Computed values

Formula & Symmetry & System & Functional & Remark & CBM effective mass [mₑ] & lab value \\
\hline
CaZnAsCl & R$\bar{3}$m, #166 & - & r2SCAN+D4 & - & 0.16 & - \\
In2TeS & Pmn21 & - & AM05 & doubtful: the k-points may have missed a band edge, or a crossing of bands & 0.24 & - \\
tin dioxide (SnO$_2$) & P$\bar{3}$m1, #164 & - & r2SCAN+D3(BJ) & - & 0.29 & SnO2 (P42/mnm): electron mass 0.3 m_e (density-of-states) \\
Mg$_6$SeS$_5$ & Pm, #6 & - & AM05 & - & 0.25 & - \\
ZrSnPtS$_6$ & Cm, #8 & 2D sheet, 2-layer & optB88-vdW & - & 1.30 & - \\
strontium metasilicate (SrSiO$_3$) & R$\bar{3}$m, #166 & - & HSE06 & - & 0.43 & - \\
Ba$_2$Zn$_2$PBiO & P1, #1 & - & r2SCAN & - & 0.25 & - \\
AuGaTe2 & Ibam & sheet, 2 layers & HSE06+D3(BJ) & - & 0.19 & - \\